Simulation summary

At the AM05 level, BaTiO3 (Pm-3m) (on the lattice of BaZrO3) shows a mean electron effective mass of 0.64 electron masses. When BaTiO3 (P4mm) is measured, the electron mass is 6.5 m_e (n-type).
According to DFT-PBE, Mn2ZrTiO6 (R3) has a mean electron effective mass of 2.21 electron masses.
At the GFN1-xTB (tight binding) level, SnSi₄Ge₅ (No. 82) (+2% strain along the [100] axis, no transverse cell relaxation) shows a mean electron effective mass of 0.33 electron masses.
According to DFT-PBE, In₂GaAlO₆ (No. 146) (+1.5% uniaxial strain parallel to [0001]) has a mean electron effective mass of 0.21 electron masses.
At the rVV10 level, hexagonal GST-147 (-2.4% (0001) biaxial strain) (remark: doubtful: the gap is so narrow that the bands may be inverted) shows a mean electron effective mass of 0.14 electron masses.
According to rev-vdW-DF2, moschelite (mercurous iodide) (No. 139) has a mean electron effective mass of 0.18 electron masses.
According to GLLB-SC, HfPtS₂Se₂ (No. 156) (+2% strain along the [11̄00] axis, no transverse cell relaxation) (remark: doubtful: the result may have an error that comes from the set-up or the analysis) has a mean electron effective mass of 0.62 electron masses.
According to DFT-PBEsol, Sb₂GeO₅ (No. 36) (remark: doubtful) has a mean electron effective mass of 1.13 electron masses.
At the DFT-PBEsol level, spinel CdAl2O4 (Fd-3m) shows a mean electron effective mass of 0.30 electron masses.
At the DFT (LDA) level, h-BN (P63/mmc) shows a mean electron effective mass of 0.51 electron masses.
According to DFT-PBEsol, zirconium disulfide (ZrS₂) (No. 14) has a mean electron effective mass of 0.55 electron masses.
At the DFT (LDA) level, Mo₂Se₃Te (No. 164) (ordering with P3̄m1 symmetry, 24% of pairs unlike) (remark: doubtful: the gap is so narrow that the bands may be inverted) shows a mean electron effective mass of 0.57 electron masses.
At the LDA (VWN) level, La₄Y₂O₉ (No. 12) (under 15 GPa) shows a mean electron effective mass of 1.12 electron masses.
According to DFT-r2SCAN, NiBi2PbO6 (R3) has a mean electron effective mass of 1.12 electron masses.
According to DFT (LDA), double perovskite strontium magnesium tungstate (No. 87) (-2.4% (001) biaxial strain) has a mean electron effective mass of 1.21 electron masses.
At the DFT-PBEsol level, Hf₃GeO₈ (No. 115) (under 12 GPa) shows a mean electron effective mass of 0.34 electron masses.
According to GLLB-SC, anti-Ruddlesden-Popper Ca₄Sb₂O (No. 139) ((001)-plane biaxial strain: +1.6%, cell clamped out of plane) has a mean electron effective mass of 0.27 electron masses.
According to DFT-PBEsol, anti-CdCl2-type cesium oxide has a mean electron effective mass of 0.36 electron masses.
According to DFT-PBE, Ga₃PO₇ (No. 160) (+1% (0001) biaxial strain) has a mean electron effective mass of 0.32 electron masses.
According to DFT (LDA), ZrSnS₂Se₂ (No. 156) (-1% uniaxial strain parallel to [11̄00]) (remark: doubtful: the gap is so narrow that the bands may be inverted) has a mean electron effective mass of 0.37 electron masses.
At the DFT-PBE level, HgCd2Zn2S5 (R3m) shows a mean electron effective mass of 0.10 electron masses.
At the DFT (LDA) level, AlPO4 (I-4) (-2.25% biaxial strain in the (001) plane, other dimensions held) shows a mean electron effective mass of 0.55 electron masses.
At the DFT-PBE level, monoclinic WO3 (P21/c) (-2.4% uniaxial strain along [100]) shows a mean electron effective mass of 0.61 electron masses. Measurements on unstrained WO3 (P21/c) find an electron mass of 0.9 m_e (298 K, approximate value).
At the DFT-PBEsol level, willemite-II Si3N4 (I-43d) (+3% biaxial strain in the (001) plane) (remark: doubtful) shows a mean electron effective mass of 0.57 electron masses. In experiments on Si3N4 (amorphous), the electron mass is 0.5 m_e (film, approximate value).
According to SCAN, Sr2TiZrO6 (P4/mmm) (remark: doubtful) has a mean electron effective mass of 0.72 electron masses.
At the DFT-r2SCAN level, MgVO₃ (No. 63) shows a mean electron effective mass of 2.34 electron masses.
At the r2SCAN+D3(BJ) level, GaSe (C2/m) shows a mean electron effective mass of 0.30 electron masses. Measurements on GaSe (hexagonal, P63/mmc) find an electron mass of 0.5 m_e (in the basal plane).
At the PBE+U level, Pb₂HfTiO₆ (No. 225) shows a mean electron effective mass of 0.28 electron masses.
At the DFT (LDA) level, SiC (P63/mmc) (on the lattice of GeC) shows a mean electron effective mass of 0.12 electron masses. Measurements on unstrained SiC (phase not stated) find an electron mass of 0.6 m_e.
According to DFT-PBE, HfSiC2 (R3m) (remark: doubtful) has a mean electron effective mass of 0.45 electron masses.
At the DFT-PBE level, orthorhombic chromium vanadate (-0.5% uniaxial strain parallel to [001]) shows a mean electron effective mass of 1.96 electron masses.
At the DFT-r2SCAN level, cubic perovskite strontium stannate (under 4 GPa) shows a mean electron effective mass of 0.24 electron masses.